Formula	Space group	Case	Functional	Remark	Result
monoclinic lithium iron dioxide (LiFeO₂)	P2/c	-	PET-OMat-S (machine-learned potential)	-	maximum phonon frequency at Γ (simulation cell) 595.8 cm⁻¹
monoclinic Mg₃ZnSeTe₃	Cm	+1.5% biaxial strain parallel to (100), zero out-of-plane strain	PET-OMAD-S (machine-learned potential)	without LO-TO splitting	ω_max(Γ) 273 cm⁻¹
tetragonal HfTiMoCo	P4mm	-	r²SCAN+rVV10	-	atomic volume 15.6 Å³/atom
spinel cadmium indium oxide	Fd3̄m	-	HSE06	-	ΔEf -1.54 eV atom⁻¹